Simulation summary

We ran r2SCAN+rVV10 on the band of the Hf-Cl stretch of Cl bonded to Hf (one mode per cell) at the reacting site after the step B-O-H* + HfCl4 → B-O-HfCl3* + HCl (earlier: BCl3 binds at O-H and loses Cl as HCl, then H2O replaces the grafted group's Cl with OH, releasing HCl (twice)) on hydroxylated α-cristobalite SiO2(101) (single silanols, 4.9 OH/nm²) (1.6 nm² supercell) (remark: such values missed their lab check in r2SCAN+rVV10; the product may have lower forms; less sure, as it couples to atoms that were held) and found that its harmonic frequency is 325 cm^-1 and its harmonic wavenumber with deuterium substituted for hydrogen is 324 cm^-1.